Computed values

When a (110) thin film of NiPt intermetallic (about 8 Å thick ({100} on the underlying cubic axes), with Al for the outermost Pt) is calculated with DFT-PBEsol, the mean density of states in a window of roughly ±0.2 eV centred on EF is 0.849 states/eV per atom.
We ran PBEsol+D3(BJ) on indium telluride (In2Te3) in R-3m and found that its mean density of states in a window of roughly ±0.2 eV centred on EF is 0.275 states/eV per atom.